1. Ba3Sc2TaO9 (space group P-3m1): DFT (r2SCAN) plasma energy 1.28 eV, rms Fermi velocity ⟨v_F²⟩^(1/2) 1.76 ×10⁵ m/s, electrical resistivity times electron MFP 55.8 ×10⁻¹⁶ Ω m², minimum plasma frequency 0.67 eV, ħω_p (max) 1.49 eV, resistivity–mean free path product along the best axis 41.2 ×10⁻¹⁶ Ω m²
2. Cu5Au6As (space group Immm): DFT (r2SCAN) plasma energy 4.90 eV, rms Fermi velocity ⟨v_F²⟩^(1/2) 7.06 ×10⁵ m/s, electrical resistivity times electron MFP 15.7 ×10⁻¹⁶ Ω m², minimum plasma frequency 4.31 eV, ħω_p (max) 5.45 eV, resistivity–mean free path product along the best axis 13.1 ×10⁻¹⁶ Ω m²
3. Ni12GaSn3 (space group P4/mmm): DFT (r2SCAN) plasma energy 1.88 eV, rms Fermi velocity ⟨v_F²⟩^(1/2) 1.78 ×10⁵ m/s, electrical resistivity times electron MFP 29.9 ×10⁻¹⁶ Ω m², minimum plasma frequency 1.51 eV, ħω_p (max) 2.03 eV, resistivity–mean free path product along the best axis 25.0 ×10⁻¹⁶ Ω m²
4. Nd3Ni6Ga2 (space group Im-3m): DFT (r2SCAN) plasma energy 2.04 eV, rms Fermi velocity ⟨v_F²⟩^(1/2) 1.87 ×10⁵ m/s, electrical resistivity times electron MFP 24.5 ×10⁻¹⁶ Ω m²
5. Zr2MoCu (space group Fm-3m): DFT (r2SCAN) plasma energy 4.74 eV, rms Fermi velocity ⟨v_F²⟩^(1/2) 4.74 ×10⁵ m/s, electrical resistivity times electron MFP 10.6 ×10⁻¹⁶ Ω m²
6. Ca2Rh3ZnGa4 (space group P-4m2): DFT (r2SCAN) plasma energy 4.66 eV, rms Fermi velocity ⟨v_F²⟩^(1/2) 5.61 ×10⁵ m/s, electrical resistivity times electron MFP 13.4 ×10⁻¹⁶ Ω m², minimum plasma frequency 3.86 eV, ħω_p (max) 5.01 eV, resistivity–mean free path product along the best axis 11.3 ×10⁻¹⁶ Ω m²
7. ordered Sr0.5Ca0.5La (space group P4mm): DFT (r2SCAN) plasma energy 1.84 eV, rms Fermi velocity ⟨v_F²⟩^(1/2) 2.25 ×10⁵ m/s, electrical resistivity times electron MFP 35.5 ×10⁻¹⁶ Ω m², minimum plasma frequency 1.68 eV, ħω_p (max) 1.91 eV, resistivity–mean free path product along the best axis 32.7 ×10⁻¹⁶ Ω m²
8. LaNbAsO (space group P4/nmm): DFT (r2SCAN) plasma energy 2.94 eV, rms Fermi velocity ⟨v_F²⟩^(1/2) 4.78 ×10⁵ m/s, electrical resistivity times electron MFP 31.5 ×10⁻¹⁶ Ω m², minimum plasma frequency 0.25 eV, ħω_p (max) 3.60 eV, resistivity–mean free path product along the best axis 21.2 ×10⁻¹⁶ Ω m²
9. ScPd4Ga3 (space group R-3m): DFT (r2SCAN) plasma energy 5.53 eV, rms Fermi velocity ⟨v_F²⟩^(1/2) 6.89 ×10⁵ m/s, electrical resistivity times electron MFP 11.4 ×10⁻¹⁶ Ω m², minimum plasma frequency 4.67 eV, ħω_p (max) 5.91 eV, resistivity–mean free path product along the best axis 10.0 ×10⁻¹⁶ Ω m²
10. YNb2Ga2 (space group I4/mmm): DFT (r2SCAN) plasma energy 4.90 eV, rms Fermi velocity ⟨v_F²⟩^(1/2) 4.12 ×10⁵ m/s, electrical resistivity times electron MFP 9.69 ×10⁻¹⁶ Ω m², minimum plasma frequency 4.29 eV, ħω_p (max) 5.17 eV, resistivity–mean free path product along the best axis 8.69 ×10⁻¹⁶ Ω m²
11. Y2InAl2 (space group Cmmm): DFT (r2SCAN) plasma energy 3.48 eV, rms Fermi velocity ⟨v_F²⟩^(1/2) 4.58 ×10⁵ m/s, electrical resistivity times electron MFP 21.3 ×10⁻¹⁶ Ω m², minimum plasma frequency 3.06 eV, ħω_p (max) 4.20 eV, resistivity–mean free path product along the best axis 18.1 ×10⁻¹⁶ Ω m²
12. Ca4IrSn (space group C2/c): DFT (r2SCAN) plasma energy 1.92 eV, rms Fermi velocity ⟨v_F²⟩^(1/2) 2.67 ×10⁵ m/s, electrical resistivity times electron MFP 39.7 ×10⁻¹⁶ Ω m², minimum plasma frequency 1.77 eV, ħω_p (max) 2.15 eV, resistivity–mean free path product along the best axis 33.1 ×10⁻¹⁶ Ω m²